* AuCu3Sn2Bi2 in No. 156, neutral Bi vacancy (next to 3 Au and 3 Cu), 32-atom supercell, referenced to the pure elements: PET-OMat-S (machine-learned potential) formation energy E_f 0.73 eV
* La2ScRh4P3 in P-4m2, neutral La interstitial, 30-atom cell, from the pure elements: DFT-LDA (remark: doubtful: it includes the strain energy of another functional's geometry) formation energy E_f 3.07 eV
* Sr2Ca4La in No. 156, neutral Sr-on-La antisite defect, 28-atom supercell, referenced to the pure elements: hybrid DFT (HSE06) (remark: doubtful: it includes the strain energy of another functional's geometry) formation energy E_f 0.06 eV
* Pt3Ag2 in R-3m, neutral Pt vacancy (next to 6 Ag and 6 Pt), 35-atom cell, Pt-rich: optB88-vdW (remark: doubtful: it includes the strain energy of another functional's geometry) formation energy E_f 1.64 eV
* ordered La2S0.5Se2.5 in No. 71, neutral La vacancy (next to 6 Se), 30-atom supercell, referenced to the pure elements: DFT-LDA (remark: doubtful: it includes the strain energy of another functional's geometry) formation energy E_f 8.60 eV
* NiSi2 (nickel disilicide) in No. 139, neutral Ni vacancy, biaxially strained by -0.75% in the (001) plane, supercell of 24 atoms, nickel-rich: DFT (PBEsol) formation energy E_f 2.38 eV
* TaPtS2Se2 in No. 156, neutral Se vacancy (next to 3 Pt), 24-atom supercell, referenced to the pure elements: r2SCAN+SOC (remark: doubtful: it includes the strain energy of another functional's geometry) formation energy E_f 1.67 eV
* In4AlP4Sb in Imm2, neutral Al interstitial, 30-atom cell, from the pure elements: DFT (r2SCAN) formation energy E_f 3.01 eV